Simulation summary

formula	space group	theory	result
Au5In2Ga	P1, no. 1	DFT (r2SCAN)	avg. Bader charge (Au) -0.46 e; avg. Bader charge (In) 0.82 e; avg. Bader charge (Ga) 0.65 e
Y3AgAu	Cmcm, no. 63	DFT (r2SCAN)	avg. Bader charge (Y) 1.27 e; avg. Bader charge (Ag) -1.53 e; avg. Bader charge (Au) -2.08 e
Zr3TiTe4	Pmn21	DFT (r2SCAN)	avg. Bader charge (Zr) 1.26 e; avg. Bader charge (Ti) 1.12 e; avg. Bader charge (Te) -1.23 e
Tl4Ni7(PO4)6	Cm, no. 8	r2SCAN+U	avg. Bader charge (Tl) 0.81 e; avg. Bader charge (Ni) 1.41 e; avg. Bader charge (P) 3.85 e; avg. Bader charge (O) -1.51 e
InGa2N3	Cmc2_1, no. 36	DFT (r2SCAN)	avg. Bader charge (In) 1.57 e; avg. Bader charge (Ga) 1.65 e; avg. Bader charge (N) -1.62 e
Cu2HfTeSeS	C2/m, no. 12	DFT (r2SCAN)	avg. Bader charge (Cu) 0.32 e; avg. Bader charge (Hf) 1.94 e; avg. Bader charge (Te) -0.76 e; avg. Bader charge (Se) -0.92 e; avg. Bader charge (S) -0.90 e
RbCaCoH6	F-43m	DFT (r2SCAN)	avg. Bader charge (Rb) 0.74 e; avg. Bader charge (Ca) 1.60 e; avg. Bader charge (Co) 0.40 e; avg. Bader charge (H) -0.46 e
Zr4WZn3	P4/mmm	DFT (r2SCAN)	avg. Bader charge (Zr) 1.15 e; avg. Bader charge (W) -1.43 e; avg. Bader charge (Zn) -1.05 e
Cd7ZnTe8	F-43m, no. 216	r2SCAN+rVV10	avg. Bader charge (Cd) 0.60 e; avg. Bader charge (Zn) 0.63 e; avg. Bader charge (Te) -0.61 e
ZrCu3Zn	P2_1/m, no. 11	DFT (r2SCAN)	avg. Bader charge (Zr) 1.58 e; avg. Bader charge (Cu) -0.53 e; avg. Bader charge (Zn) -0.01 e
Pd4Ag4Au5	I4/m, no. 87	DFT (r2SCAN)	avg. Bader charge (Pd) -0.04 e; avg. Bader charge (Ag) 0.23 e; avg. Bader charge (Au) -0.15 e
KCa(NH2)3	P2_1/c, no. 14	DFT (r2SCAN)	avg. Bader charge (K) 0.84 e; avg. Bader charge (Ca) 1.57 e; avg. Bader charge (N) -1.38 e; avg. Bader charge (H) 0.29 e
LaRhIn	P2_1/m, no. 11	DFT (r2SCAN)	avg. Bader charge (La) 1.38 e; avg. Bader charge (Rh) -1.32 e; avg. Bader charge (In) -0.06 e
Hf2TiTaN	P4/mmm, no. 123	DFT (r2SCAN)	avg. Bader charge (Hf) 1.11 e; avg. Bader charge (Ti) 1.15 e; avg. Bader charge (Ta) -1.38 e; avg. Bader charge (N) -2.00 e
Na3Pb2NbSe6	C2/m	r2SCAN+rVV10	avg. Bader charge (Na) 0.86 e; avg. Bader charge (Pb) 0.96 e; avg. Bader charge (Nb) 1.86 e; avg. Bader charge (Se) -1.06 e
Rb2PaTe3O12	R-3m, no. 166	DFT (r2SCAN)	avg. Bader charge (Rb) 0.92 e; avg. Bader charge (Pa) 3.00 e; avg. Bader charge (Te) 3.32 e; avg. Bader charge (O) -1.23 e
Ti2Ni9As	P4/mmm	DFT (r2SCAN)	avg. Bader charge (Ti) 1.46 e; avg. Bader charge (Ni) -0.30 e; avg. Bader charge (As) -0.22 e
Ag2HgZnF6	P21/c	DFT (r2SCAN)	avg. Bader charge (Ag) 0.80 e; avg. Bader charge (Hg) 1.31 e; avg. Bader charge (Zn) 1.52 e; avg. Bader charge (F) -0.74 e
FePt6Sn	P4/mmm, no. 123	DFT (r2SCAN)	avg. Bader charge (Fe) 1.08 e; avg. Bader charge (Pt) -0.38 e; avg. Bader charge (Sn) 1.22 e
PbZn4SiTeO10	Pnma, no. 62	DFT (r2SCAN)	avg. Bader charge (Pb) 1.47 e; avg. Bader charge (Zn) 1.36 e; avg. Bader charge (Si) 3.30 e; avg. Bader charge (Te) 3.45 e; avg. Bader charge (O) -1.37 e
Ti3TcRh2	P4/mmm, no. 123	DFT (r2SCAN)	avg. Bader charge (Ti) 1.41 e; avg. Bader charge (Tc) -1.37 e; avg. Bader charge (Rh) -1.43 e
Sr3Pt2Au2Ge4	Immm, no. 71	DFT (r2SCAN)	avg. Bader charge (Sr) 1.44 e; avg. Bader charge (Pt) -0.91 e; avg. Bader charge (Au) -1.04 e; avg. Bader charge (Ge) -0.11 e
Co2P2O7	P21/c	r2SCAN+U	avg. Bader charge (Co) 1.50 e; avg. Bader charge (P) 3.91 e; avg. Bader charge (O) -1.54 e
Ba2ThTcO6	Fm-3m, no. 225	DFT (r2SCAN)	avg. Bader charge (Ba) 1.58 e; avg. Bader charge (Th) 2.63 e; avg. Bader charge (Tc) 2.13 e; avg. Bader charge (O) -1.32 e
C29H32N4O4	I-4, no. 82	r2SCAN+rVV10	avg. Bader charge (C) 0.17 e; avg. Bader charge (H) 0.14 e; avg. Bader charge (O) -1.17 e; avg. Bader charge (N) -1.24 e
Na2Ca3PuS6	C2/m, no. 12	DFT (r2SCAN)	avg. Bader charge (Na) 0.86 e; avg. Bader charge (Ca) 1.52 e; avg. Bader charge (Pu) 2.01 e; avg. Bader charge (S) -1.38 e
NpO2(IO3)	Pna2_1, no. 33	DFT (r2SCAN)	avg. Bader charge (Np) 2.75 e; avg. Bader charge (I) 2.69 e; avg. Bader charge (O) -1.09 e
La3Pt3Zn	Cmcm, no. 63	DFT (r2SCAN)	avg. Bader charge (La) 1.46 e; avg. Bader charge (Pt) -1.49 e; avg. Bader charge (Zn) 0.08 e
Ni2SiP	P21/c	DFT (r2SCAN)	avg. Bader charge (Ni) -0.10 e; avg. Bader charge (Si) 0.50 e; avg. Bader charge (P) -0.30 e
Cs3Bi2Br9	P-3m1, no. 164	r2SCAN+rVV10	avg. Bader charge (Cs) 0.87 e; avg. Bader charge (Bi) 1.48 e; avg. Bader charge (Br) -0.62 e
CsUH2Br8	P-1, no. 2	r2SCAN+rVV10	avg. Bader charge (Cs) 0.87 e; avg. Bader charge (U) 2.26 e; avg. Bader charge (H) 0.19 e; avg. Bader charge (Br) -0.44 e
Hf5CrSb2	I4/mcm, no. 140	DFT (r2SCAN)	avg. Bader charge (Hf) 0.96 e; avg. Bader charge (Cr) -1.41 e; avg. Bader charge (Sb) -1.69 e